Computed values

1. AgAlTe2 in I-42d, (110) surface, 8.8 Å film: PBEsol+D3(BJ) (remark: doubtful: it includes the strain energy of another functional's geometry) γ$_{surf}$ 0.61 J/m2
2. GaAlNAs (11$\bar{2}$0) in P3m1, d$_{slab}$ = 5.3 Å: PET-OMat-S (machine-learned potential) γ$_{surf}$ 0.29 J/m2
3. MgZnO2 in R-3m, (11-20) surface, 6.1 Å film: rigid-ion Morse (force field) γ$_{surf}$ 1.96 J/m2
4. WMo$_{2}$ (001) in Fmmm, d$_{slab}$ = 20.0 Å: LDA γ$_{surf}$ 3.36 J/m2
5. Pb$_{3}$Sn (0001) in P6$_{3}$/mmc, d$_{slab}$ = 8.5 Å: PW91 (remark: doubtful: it includes the strain energy of another functional's geometry) γ$_{surf}$ 0.35 J/m2
6. hexagonal NiSe (10$\bar{1}$0), d$_{slab}$ = 9.5 Å: PET-OMat-S (machine-learned potential) γ$_{surf}$ 0.45 J/m2
7. hcp Cu (11$\bar{2}$0), d$_{slab}$ = 5.1 Å: SevenNet-l3i5 (machine-learned potential) γ$_{surf}$ 1.55 J/m2; vs experimental value: Cu (Fm-3m): mean surface energy = 1.725 J/m² (crystal-vapor)
8. ZrO$_{2}$ (100) in P4$_{2}$/nmc, d$_{slab}$ = 9.1 Å: r2SCAN (remark: doubtful: it includes the strain energy of another functional's geometry) γ$_{surf}$ 1.62 J/m2; vs experimental value: ZrO2 (tetragonal, P42/nmc): mean surface energy = 0.9 J/m² (powder, nanostructure, surface enthalpy, nanocrystalline, area from XRD crystallite size, oxide melt solution calorimetry)
9. Ni$_{2}$Cu$_{5}$ (100) in C2/m, d$_{slab}$ = 12.3 Å: r2SCAN γ$_{surf}$ 2.00 J/m2
10. Ta$_{2}$Nb$_{2}$Mo$_{2}$C$_{3}$ (001) in C2/m, d$_{slab}$ = 7.0 Å: PET-MAD-S 1.6 (machine-learned potential) γ$_{surf}$ 2.44 J/m2
11. LuSc$_{2}$N$_{3}$ (10$\bar{1}$0) in P$\bar{3}$m1, d$_{slab}$ = 8.4 Å: PBE (remark: doubtful: it includes the strain energy of another functional's geometry) γ$_{surf}$ 3.21 J/m2
12. LuNbO$_{4}$ (110) in I4$_{1}$/amd, d$_{slab}$ = 7.6 Å: r2SCAN (remark: doubtful: it includes the strain energy of another functional's geometry) γ$_{surf}$ 0.93 J/m2
13. Al$_{5}$P$_{3}$As$_{2}$ (11$\bar{2}$0) in R3m, d$_{slab}$ = 5.9 Å: PBE γ$_{surf}$ 0.85 J/m2
14. LaTe$_{2}$ (100) in Pma2, d$_{slab}$ = 11.3 Å: BLYP (remark: doubtful: it includes the strain energy of another functional's geometry) γ$_{surf}$ 0.33 J/m2
15. body-centered cubic Ta (110), d$_{slab}$ = 11.7 Å: PBEsol (remark: doubtful: it includes the strain energy of another functional's geometry) γ$_{surf}$ 2.57 J/m2; vs experimental value: Ta (Im-3m): mean surface energy = 2.5 J/m² (solid-vapor, at the melting point)
16. SnGe$_{4}$C (11$\bar{2}$0) in P3m1, d$_{slab}$ = 7.8 Å: PET-MAD-S 1.6 (machine-learned potential) γ$_{surf}$ 0.46 J/m2
17. Ti2NbCN2 in Immm, (001) surface, 13.7 Å film: PBEsol γ$_{surf}$ 2.68 J/m2
18. PdNiGeSi (110) in Pmm2, d$_{slab}$ = 7.0 Å: PBEsol γ$_{surf}$ 0.96 J/m2
19. Zn$_{2}$SnO$_{4}$ (010) in Pbam, d$_{slab}$ = 14.6 Å: PBE γ$_{surf}$ 0.42 J/m2
20. TiVGeSi$_{3}$ (100) in C2, d$_{slab}$ = 8.3 Å: MACE-MPA-0 (machine-learned potential) γ$_{surf}$ 1.63 J/m2
21. HfTaSi$_{2}$ (11$\bar{2}$0) in R$\bar{3}$m, d$_{slab}$ = 7.3 Å: PBEsol γ$_{surf}$ 2.04 J/m2
22. CdZnTe$_{2}$ (11$\bar{2}$0) in P3m1, d$_{slab}$ = 8.8 Å: PBEsol γ$_{surf}$ 0.24 J/m2
23. HfWO$_{4}$ (010) in Cmmm, d$_{slab}$ = 3.5 Å: r2SCAN (remark: doubtful: it includes the strain energy of another functional's geometry) γ$_{surf}$ 1.24 J/m2
24. tetragonal Sr$_{2}$NiMoO$_{6}$ (100), d$_{slab}$ = 5.6 Å: MACE-MPA-0 (machine-learned potential) (remark: not the ground state) γ$_{surf}$ 0.88 J/m2